r²SCAN+rVV10 run on a-In0.35Mg0.29Sn0.23Hf0.13O1.535 (remark: a learned potential made the glass) finished: harmonic lattice specific heat C_V at 500 K = 0.465 J g⁻¹ K⁻¹, harmonic lattice specific heat C_V at 600 K = 0.480 J g⁻¹ K⁻¹
r²SCAN+rVV10 run on amorphous Ga50Si30W20 oxide (remark: a learned potential made the glass) finished: harmonic lattice specific heat C_V at 500 K = 0.557 J g⁻¹ K⁻¹, harmonic lattice specific heat C_V at 600 K = 0.584 J g⁻¹ K⁻¹
r²SCAN+rVV10 run on a-In0.52Ga0.48O1.5 (remark: a learned potential made the glass) finished: harmonic lattice specific heat C_V at 100 K = 0.179 J g⁻¹ K⁻¹, harmonic lattice specific heat C_V at 150 K = 0.262 J g⁻¹ K⁻¹, harmonic lattice specific heat C_V at 200 K = 0.327 J g⁻¹ K⁻¹, harmonic lattice specific heat C_V at 250 K = 0.375 J g⁻¹ K⁻¹, harmonic lattice specific heat C_V at 300 K = 0.410 J g⁻¹ K⁻¹, harmonic lattice specific heat C_V at 400 K = 0.454 J g⁻¹ K⁻¹
r²SCAN+rVV10 run on a-HfAlZrOxNy (Hf:Al:Zr = 68:20:12, O:N = 72:28) (remark: a learned potential made the glass) finished: harmonic lattice specific heat C_V at 100 K = 0.121 J g⁻¹ K⁻¹, harmonic lattice specific heat C_V at 150 K = 0.182 J g⁻¹ K⁻¹, harmonic lattice specific heat C_V at 200 K = 0.232 J g⁻¹ K⁻¹, harmonic lattice specific heat C_V at 250 K = 0.271 J g⁻¹ K⁻¹, harmonic lattice specific heat C_V at 300 K = 0.299 J g⁻¹ K⁻¹, harmonic lattice specific heat C_V at 400 K = 0.337 J g⁻¹ K⁻¹
r²SCAN+rVV10 run on amorphous Zn40Ga24Si21Sn15 oxide (remark: a learned potential made the glass) finished: harmonic lattice specific heat C_V at 100 K = 0.216 J g⁻¹ K⁻¹, harmonic lattice specific heat C_V at 150 K = 0.315 J g⁻¹ K⁻¹, harmonic lattice specific heat C_V at 200 K = 0.392 J g⁻¹ K⁻¹, harmonic lattice specific heat C_V at 250 K = 0.451 J g⁻¹ K⁻¹, harmonic lattice specific heat C_V at 300 K = 0.496 J g⁻¹ K⁻¹, harmonic lattice specific heat C_V at 400 K = 0.558 J g⁻¹ K⁻¹
r²SCAN run on Ni54Ti27Zr19 amorphous alloy (remark: a learned potential made the glass) finished: harmonic lattice specific heat C_V at 100 K = 0.244 J g⁻¹ K⁻¹, harmonic lattice specific heat C_V at 150 K = 0.315 J g⁻¹ K⁻¹, harmonic lattice specific heat C_V at 200 K = 0.349 J g⁻¹ K⁻¹, harmonic lattice specific heat C_V at 250 K = 0.366 J g⁻¹ K⁻¹, harmonic lattice specific heat C_V at 300 K = 0.377 J g⁻¹ K⁻¹, harmonic lattice specific heat C_V at 400 K = 0.388 J g⁻¹ K⁻¹
r²SCAN+rVV10 run on a-Bi0.5Pb0.5O1.25 (remark: a learned potential made the glass; the cells have voids) finished: harmonic lattice specific heat C_V at 500 K = 0.232 J g⁻¹ K⁻¹, harmonic lattice specific heat C_V at 600 K = 0.236 J g⁻¹ K⁻¹
r²SCAN+rVV10 run on a-Sn0.67Ge0.18Zn0.09Al0.06O1.88 (remark: a learned potential made the glass) finished: harmonic lattice specific heat C_V at 100 K = 0.165 J g⁻¹ K⁻¹, harmonic lattice specific heat C_V at 150 K = 0.250 J g⁻¹ K⁻¹, harmonic lattice specific heat C_V at 200 K = 0.318 J g⁻¹ K⁻¹, harmonic lattice specific heat C_V at 250 K = 0.369 J g⁻¹ K⁻¹, harmonic lattice specific heat C_V at 300 K = 0.408 J g⁻¹ K⁻¹, harmonic lattice specific heat C_V at 400 K = 0.458 J g⁻¹ K⁻¹